First-principles data

Formula; Space group; System; Theory; Remark; Net spin on all the Al atoms [electrons]; Net spin on all the C atoms [electrons]; Net spin on all the O atoms [electrons]
α-Al2O3; #167; C_i defect, defect charge +1, electron spin 1/2, point symmetry ~C1; DD-PBE0 on HSE06 geometries; this charge is never the stable one; 0.03; 0.73; 0.23